Compound & Space group & Case & Functional & Remark & Result & experiment \\
\hline
TiTaCrB₆ & P6̄m2 & - & r²SCAN & - & formation energy -0.74 eV/atom & - \\
CsKPa2Se6 & R32 & - & r2SCAN+rVV10 & - & magnetic moment 0.00 μB/atom & - \\
CaMnO2 & C2/c & - & r2SCAN+U & - & largest atomic moment 4.25 μB; magnetisation 0.00 T; lead of parallel spins over the best other order -22 meV per magnetic atom & - \\
MnP4 & C2/c & - & r²SCAN & the magnetic order is undecided & magnetic moment 0.00 μB/atom & - \\
Ti₃Mo₃Os₂ & R32 & - & r²SCAN & - & theoretical band gap 0.00 eV & - \\
LiSnF₃ & R3m & - & DD-r2SCANH with spin-orbit coupling & - & theoretical band gap 6.47 eV & - \\
Ta₃VOs₂Ge₃ & Amm2 & - & r²SCAN & - & density 14.35 g/cm³; cohesive energy 6.56 eV/atom; states at Fermi level 0.539 per eV per atom & - \\
Cu2ZrTe3 & C2/m & - & r²SCAN & - & formation energy -0.61 eV/atom & - \\
La₃BiSe₃ & Cc & - & r2SCAN+rVV10 & - & density 7.17 g/cm³; cohesive energy 5.37 eV/atom & - \\
Lu₂Ru₃Zn₃ & R3̄m & - & r²SCAN & - & bulk modulus 128 GPa & - \\
NiIrO₃ & P1̄ & - & r2SCAN+U & - & density 9.53 g/cm³; energy above competing phases 134 meV/atom & - \\
CsAg₃Te₂ & P1̄ & nonmagnetic calculation & r2SCAN+rVV10 & - & formation energy -0.48 eV/atom & - \\
PbFCl-type zirconium oxysulfide & - & - & r²SCAN & - & formation energy -2.78 eV/atom & - \\
iron(II) titanate & C2/c & - & r2SCAN+U & - & largest atomic moment 3.35 μB; magnetisation 0.00 T; lead of parallel spins over the best other order -7 meV per magnetic atom & FeTiO3 (R-3): ordered moment = 4 μB (for Fe, approximate, neutron diffraction) \\
BaDy2O4 & Pnma & - & r²SCAN & 4f moments left out & magnetic moment 0.00 μB/atom & - \\
molybdenum phosphide & I4₁md & - & r²SCAN & - & magnetic moment 0.00 μB/atom & - \\